{"compound": "monoclinic HfO2", "space_group": "P21/c", "system": "Rh on Hf's site, in its lowest form at each charge", "method": "DD-r2SCAN", "remark": "the spin is unsure; not checked against measurements", "transition level above valence band (+1/0) [eV]": 1.24, "pressure coefficient of the transition level's height above the valence band (+1/0) [meV/GPa]": -1, "pressure coefficient of the transition level's depth below the conduction band (+1/0) [meV/GPa]": 9}
{"compound": "InF3(CO) → InF3 + CO (gas phase)", "method": "PBE0-D3(BJ)//ωB97X-D3(BJ)", "remark": "not checked against measurements", "bond dissociation energy at 0 K [eV]": 0.49}
{"compound": "TaN", "space_group": "P-6m2", "system": "WC-type structure, under a constant hydrostatic pressure of 8 GPa, in tension along [2-1-10], other stresses relaxed, stress and strain counted from the hydrostatic state", "method": "DFT-r2SCAN", "transverse strain (along [0001], at 1% tensile strain) [%]": -0.1, "transverse strain (along [0001], at 2.5% tensile strain) [%]": -0.3, "transverse strain (along [0001], at 5% tensile strain) [%]": -0.7, "transverse strain (along [0001], at 7.5% tensile strain) [%]": -0.9, "transverse strain (along [0001], at 10% tensile strain) [%]": -1.2, "transverse strain (along [0001], at 12.5% tensile strain) [%]": -1.5}
{"compound": "Cs5Hg19", "space_group": "I4/m", "system": "r2SCAN structure", "method": "LAK", "mean Fermi velocity [×10⁵ m/s]": 4.60}
{"compound": "alpha-quartz SiO2", "system": "Y substitutional on Si, in its lowest form at each charge", "method": "HSEsol", "remark": "not checked against measurements", "relaxation volume (charge -1, Fermi level at the valence band top) [Å³]": 32.5, "relaxation volume (charge -1, Fermi level at the conduction band bottom) [Å³]": 15.8, "slope of the formation energy with tensile biaxial strain in the (001) plane (charge -1, Fermi level at the valence band top) [meV/%]": -127, "slope of the formation energy with tensile strain under uniaxial stress along [100] (charge -1, Fermi level at the valence band top, minimum over orientations) [meV/%]": -95, "slope of the formation energy with tensile strain under uniaxial stress along [100] (charge -1, Fermi level at the valence band top, maximum over orientations) [meV/%]": 21}
{"compound": "the reaction Al(hfac)(CH3)* → Al(hfac)* + CH3* on Cu(111)", "system": "hfac: hexafluoroacetylacetonate", "method": "harmonic transition-state theory on r2SCAN+rVV10//rev-vdW-DF2", "remark": "the same calculation in rev-vdW-DF2 missed its lab check on barriers", "log10 of the forward rate constant in s⁻¹ (200 °C)": 2.5, "log10 of the forward rate constant in s⁻¹ (300 °C)": 4.2, "log10 of the forward rate constant in s⁻¹ (400 °C)": 5.4, "log10 of the backward rate constant in s⁻¹ (300 °C, per site at unit coverages)": 9.9}
{"compound": "bare Ru(0001)", "system": "reaction CCTBA → Co2(CO)5(C6H10)* + CO* (CCTBA = dicobalt hexacarbonyl tert-butylacetylene), 1.01 nm² cell, gas at 10 Pa", "method": "transition-state theory on rev-vdW-DF2//r2SCAN+rVV10", "remark": "this method missed its lab check on sticking probabilities; a lower path may exist; the adsorbed molecule has a nearly broken bond; with estimated vibrations", "log10 of the rate constant of the reaction from the adsorbed state in s⁻¹ (250 °C)": 9.6}
{"compound": "HfZrO4", "space_group": "P-1", "system": "C on O's site, an ordered alloy, on the 2i site with 1 Hf + 2 Zr + 1 O neighbours at a mean 2.20 Å, with the pure elements as reservoirs", "method": "rev-vdW-DF2 with HSE06 band edges", "remark": "not checked against measurements", "formation energy with Fermi level in mid gap [eV]": 8.49, "most stable charge with Fermi level in mid gap [e]": 3}
{"compound": "underdense amorphous InGaZnO4 of density 5.53 g/cm³", "system": "O atom (bonded to 1 In and 2 Ga; 3.75 Å from the defect) at an O vacancy (charge +2; the missing O was bonded to 2 In, 1 Ga and 1 Zn; nearest metals Ga at 2.0 Å, Zn at 2.0 Å, In at 2.2 Å, In at 2.7 Å and In at 2.8 Å)", "method": "DFT-r2SCAN", "remark": "not checked against measurements; a learned potential made the glass; without the cell's charged background, about 0.2 eV higher per unit of positive charge; with the core hole its sign may differ", "initial-state O 1s binding-energy shift (relative to its element's mean in the defect-free film) [eV]": 0.08, "initial-state O 1s binding-energy shift (relative to the same atom without the defect) [eV]": -0.05}
{"compound": "PdGa5", "space_group": "I4/mcm", "system": "r2SCAN structure", "method": "DFT-PBEsol", "mean Fermi velocity [×10⁵ m/s]": 9.43}
{"compound": "COOH adsorbed on the Mo(321) surface", "method": "RPBE//rev-vdW-DF2", "remark": "the same calculation in rev-vdW-DF2 missed its lab check", "formation energy (against H2O(g), CH4(g) and H2(g)) [eV]": 1.22}
{"compound": "ZrCl4 adsorbed on bare Ir(111)", "system": "coverage 0.98 per nm², intact", "method": "r2SCAN+rVV10", "net Bader charge on the adsorbate [e]": -0.05, "work function change on adsorption [eV]": -0.02}
{"compound": "gas-phase electron-impact dissociative ionization HfF + e⁻ → F⁺ + Hf + 2e⁻", "method": "B2GP-PLYP-D3(BJ)//ωB97X-D3(BJ)", "remark": "not checked against measurements; an atom's spin-orbit lowering may be too small", "thermochemical threshold energy at 0 K [eV]": 24.24}
{"compound": "tetragonal Hf0.5Zr0.5O2 (P42/nmc) whose cation sites are 6.25% Y and 3.12% Ti and whose O sites are 1.56% vacant for charge compensation", "system": "stress-free, one quasi-random Zr15Hf14Y2TiO63 cell", "method": "DFT-r2SCAN", "remark": "the same calculation in r2SCAN+rVV10 missed its lab check", "energy relative to the polar Pca21 phase [meV per formula unit]": 12.5}
{"compound": "gallium zinc oxide (amorphous, 1 Ga per 1 Zn)", "system": "Ga atom (with a share of the trapped electrons; neighbours O at 1.93, 1.94 and 1.95 Å; nearest metal Zn at 2.51 Å; 1.57 Å from the defect) at an O vacancy (charge 0; the missing O was bonded to 2 Ga and 1 Zn; nearest metals Zn at 1.6 Å, Ga at 1.6 Å, Ga at 2.7 Å, Zn at 3.7 Å and Ga at 3.7 Å)", "method": "DFT-r2SCAN", "remark": "not checked against measurements; a learned potential made the glass; with the core hole its sign may differ", "initial-state Ga 1s binding-energy shift (relative to its element's mean in the defect-free film) [eV]": -0.08, "initial-state Ga 1s binding-energy shift (relative to the same atom without the defect) [eV]": -0.27}
{"compound": "aqueous deprotonation step [SeO3(OH)]⁻ → [SeO4]²⁻ + H⁺", "method": "PBE0-D3(BJ)/SMD//B3LYP-D4 with 12 explicit outer waters", "remark": "the same calculation in ωB97M-V/SMD missed its lab check; the method's mean absolute error on like measurements is 2.2 log units", "pKa at 25 °C": 2.4}
{"compound": "4H-SiC", "system": "complex formed by interstitial O and interstitial O, 4H polytype, charge 0, Cs symmetry, local vibrational mode: the 3rd highest of 4, mostly of atoms other than the defect's O and O", "method": "RPBE at r2SCAN's lattice", "remark": "may lie within the host's longitudinal optical band", "harmonic wavenumber [cm-1]": 977}
{"compound": "zinc-blende BP", "space_group": "F-43m", "system": "interstitial Cl", "method": "DD-RSH-CAM", "remark": "a lower state may be missing; not converged with the cell's size; a charge may not be stable; this method missed its lab check", "transition level above valence band (0/-1) [eV]": 1.90, "transition level below conduction band (0/-1) [eV]": 0.06}
{"compound": "(111) face of bare gold", "system": "ordered monolayer of the phosphonic acid C4H11O3P (R-PO(OH)2 → RPO3H* + ½ H2, R = butyl), 3.92 molecules per nm², 2 per cell", "method": "r2SCAN+rVV10 on rev-vdW-DF2 geometries", "remark": "not checked against measurements; without the herringbone reconstruction", "reaction energy per molecule (from the uncoated surface and the gas, negative if favourable) [eV]": -0.81, "work function of the uncoated surface [eV]": 5.30}
{"compound": "gaseous PbOCl⁻", "system": "singlet, anion of: chlorooxolead", "method": "ωB97X-D3(BJ)", "Pb-O distance [Å]": 1.938, "Pb-Cl distance [Å]": 2.663, "Cl-Pb-O angle [degrees]": 106}
{"compound": "fcc Rh Σ11 (113)[1-10] symmetric tilt grain boundary containing P solute", "system": "substituting on the most open Rh site, one solute atom per 0.84 nm²", "method": "DFT-r2SCAN", "remark": "this method missed its lab check", "segregation energy from a substitutional site in bulk Rh (negative if bound) [eV]": -0.03}
{"compound": "fragmentation of surface-bound CHCHCC into surface-bound CHCHC and a carbon adatom on the (001) face of beta-Mo2N terminated by molybdenum and nitrogen", "method": "rev-vdW-DF2", "remark": "a much lower path may exist", "C-C distance in the transition state (breaking bond) [Å]": 1.86, "magnitude of the transition state's imaginary frequency (rigid slab) [cm-1]": 160, "net Bader charge on the adsorbate in the transition state [e]": -1.66, "zero-point correction to the forward barrier [eV]": -0.03}
{"compound": "CaPd2Ge2", "space_group": "I4/mmm", "system": "r2SCAN structure", "method": "DFT-PBEsol", "ballistic conductance per area (across the (001) plane) [×10¹⁵ S/m²]": 0.630, "ballistic conductance per area (across the (100) plane) [×10¹⁵ S/m²]": 0.675, "ballistic conductance per area (across the (110) plane) [×10¹⁵ S/m²]": 0.663, "ballistic conductance per area (across the (101) plane) [×10¹⁵ S/m²]": 0.681, "ballistic conductance per area (across the (111) plane) [×10¹⁵ S/m²]": 0.679}
{"compound": "tetragonal (P42/nmc) HfO2 with Y on 12.5% of the cation sites and compensating vacancies on 3.12% of the O sites, with the dopants filling adjacent cation planes in turn, normal to the polar phase's c axis", "system": "stress-free, Hf28Y4O62 cell", "method": "DFT-HSE06", "remark": "not checked against measurements; the tetragonal cell is distorted, and is tetragonal only on average", "shortest edge of the pseudocubic cell [Å]": 5.114, "middle edge of the pseudocubic cell [Å]": 5.123, "longest edge of the pseudocubic cell [Å]": 5.152}
{"compound": "S substituting for Cu at the coincidence interface of Al-terminated θ-CuAl2(001) with TiN(001)", "system": "one solute atom per 0.72 nm², matched at 1:4 surface cells, rotated by 0°, TiN strained by 0.3% and 0.3%", "method": "DFT-r2SCAN", "remark": "not checked against measurements; an idealized interface, with no sites tried inside the TiN", "free-surface segregation energy from a substitutional site in bulk CuAl2 (negative if bound) (solute on the TiN fracture surface) [eV]": -0.97}
{"compound": "[Co(C2H3N3)(H2O)5]²⁺ in aqueous solution", "system": "octahedral, quartet, ligand bound by 1 ring N, protonated at ring N; ligand, in any protonation state: 1,2,3-triazole", "method": "B3LYP-D4/C-PCM with 12 explicit outer waters", "mean bond length from Co to the ligand's ring N [Å]": 2.132, "mean bond length from Co to water [Å]": 2.149, "number of hydrogen bonds donated to the outer waters": 10, "number of hydrogen bonds accepted from the outer waters": 4}
{"compound": "wurtzite-structure AlN", "system": "(0001) film at +2% biaxial strain, single domain", "method": "DFT-r2SCAN", "remark": "not checked against measurements", "piezoelectric constant e33 [C/m²]": 1.85, "piezoelectric constant e31 [C/m²]": -0.47, "piezoelectric constant e15 [C/m²]": -0.17, "piezoelectric constant e31,f of a clamped film [C/m²]": -1.05}
{"compound": "Si0.5Ge0.5(100), with OH on each dimer's Si and H on its Ge, on alternate sides of the row", "system": "band of the Si-O stretch of OH bonded to Si (mixed with the bend of OH bonded to Si; motion of the slab's own bonds; the lower in wavenumber of 2 such; 4 modes per cell), 1.2 nm² cell", "method": "r2SCAN+rVV10", "remark": "one random arrangement of the alloy", "harmonic wavenumber (intensity-weighted mean) [cm-1]": 809, "harmonic wavenumber with D in place of H [cm-1]": 749}
{"compound": "lone Ti atom on a substrate-free pristine hexagonal bilayer SiO2 membrane", "system": "where it lands", "method": "r2SCAN+rVV10", "remark": "this method missed its lab check", "distance from the sheet's mid-plane [Å]": 4.61}
{"compound": "fragmentation of an isolated Ir(CO)(PH3) molecule into Ir(PH3)⁻ and CO upon electron attachment", "method": "CCSD(T)//ωB97X-D3(BJ)", "remark": "not checked against measurements; a ground state's spin is unsure", "thermochemical threshold energy at 0 K [eV]": 1.60}
{"compound": "gaseous CoH(chd)", "system": "name: (1,3-cyclohexadiene)hydridocobalt", "method": "ωB97M-V//ωB97X-D3(BJ)", "remark": "not checked against measurements; spin-contaminated", "adiabatic ionization energy (the cation is rearranged) [eV]": 6.70, "vertical electron affinity [eV]": 0.24}
{"compound": "Cu2O(100) with 5.6×10¹⁴ cm⁻² bridging OH (copper native oxide model)", "system": "reaction O-H* + AlMe3 → O-AlMe2* + CH4 (AlMe3 = trimethylaluminium), 1.43 nm² cell, gas at 10 Pa", "method": "transition-state theory on rev-vdW-DF2//r2SCAN+rVV10", "remark": "this method missed its lab check on sticking probabilities", "log10 of the net rate per site in s⁻¹, ignoring competing reactions (150 °C)": 4.5, "log10 of the net rate per site in s⁻¹, ignoring competing reactions (250 °C)": 4.4, "log10 of the net rate per site in s⁻¹, ignoring competing reactions (350 °C)": 4.3, "log10 of the net rate per site in s⁻¹, ignoring competing reactions (450 °C)": 3.9}